Calculated properties

HSE06 + SOC predicts that conduction-band electrons in Na2AuBi (space group Cmcm, #63) has a highest power factor over relaxation time (300 K) of 8.6 ×10¹⁰ W/(m K² s), a highest power factor over relaxation time (600 K) of 26 ×10¹⁰ W/(m K² s) and a highest power factor over relaxation time (900 K) of 51 ×10¹⁰ W/(m K² s).